LuZn3N3 (P63/mmc); an optimally tuned hybrid (PBE-based, with a spin-orbit correction); calculated band gap indirectness (E_dir − Eg) from the optimally tuned hybrid 0.00 eV
CaAl2Si6O16 (P1); an optimally tuned hybrid (PBE-based); calculated band gap indirectness (E_dir − Eg) from the optimally tuned hybrid 0.08 eV; optimally tuned short-range exact-exchange fraction 39.8 %; Wannier spread Ω of the orbital used for tuning 0.81 Å²
Ba₃Y₄O₉ (R32); an optimally tuned hybrid (PBE-based, with a spin-orbit correction); calculated band gap indirectness (E_dir − Eg) from the optimally tuned hybrid 0.00 eV
Ba₄TiO₆ (R3̄c); an optimally tuned hybrid (PBE-based, with a spin-orbit correction); calculated band gap indirectness (E_dir − Eg) from the optimally tuned hybrid 0.03 eV
Ba₂Cu₂ThS₅ (C2/m); an optimally tuned hybrid (PBE-based, with a spin-orbit correction); calculated band gap indirectness (E_dir − Eg) from the optimally tuned hybrid 0.09 eV
CsH₂PO₂ (caesium hypophosphite) (Pnma); an optimally tuned hybrid (PBE-based, with a spin-orbit correction); calculated band gap indirectness (E_dir − Eg) from the optimally tuned hybrid 0.09 eV
Sr₃AlAs₃ (Cmce); an optimally tuned hybrid (PBE-based, with a spin-orbit correction); calculated band gap indirectness (E_dir − Eg) from the optimally tuned hybrid 0.00 eV
AgZn2GaSe4 (I-42m); an optimally tuned hybrid (PBE-based, with a spin-orbit correction); calculated band gap indirectness (E_dir − Eg) from the optimally tuned hybrid 0.00 eV